{"compound": "tetragonal Sr4As2O", "space_group": "#139", "method": "r2SCAN+rVV10", "V/N [Å3/atom]": 27.1}